a thermal average over PBEsol's bands (fitted to HSE06's, with spin-orbit coupling) predicts that hexagonal antiperovskite Ba3BiN (carriers: holes) has a holes' conductivity mass on HSE06's bands of 0.280 mₑ.
r2SCAN predicts that Sc2HfSe4 (scandium hafnium selenide) (space group Cmmm) has a magnetic moment of 0.0 μB/atom.
r2SCAN+U predicts that RbCuO2 (rubidium copper oxide) (space group Cmcm) has a formation energy of -1.1 eV/atom.
GW (G0W0 from r2SCAN) gives NaMg2AlS4 (sodium magnesium aluminum sulfide) (space group Pmn21) a theoretical band gap of 5.7 eV.
r2SCAN+rVV10 predicts that Ca1 Ge5 P6 Se18 (space group Pc) (gap: HSE06, wavelength: 589, thickness: 500) has a theoretical Kane energy of the transition across the least direct gap of 0.04 eV.
r2SCAN+rVV10 predicts that the (10-1) facet of (C2H6)(CH4)(HCl)2(PBrF2) (space group P1) (remark: perhaps lowered by a distortion) has a surface energy of 0.1 J/m2.
r2SCAN predicts that Cu5AgBe4 intermetallic (space group P4mm) has a formation energy of 0.0 eV/atom.
r2SCAN+U gives Sr3WO6 (strontium tungsten oxide) (space group P21/c) a bulk modulus of 117 GPa.
r2SCAN predicts that Al1 Be2 C1 N1 (space group R3m) has a magnetic moment of 0.0 μB/atom.
HSE06+D3 gives Ag1 Cu2 P1 Se4 (space group I-42m) a volume of 21 Å³/atom.
r2SCAN+U gives Al6W3O16 (space group P-1) a shear modulus of 114 GPa and a Young's modulus of 290 GPa.
HSE06 predicts that Cs2 Sb1 Te3 Tl1 (space group P213) has a formation energy of -0.7 eV/atom.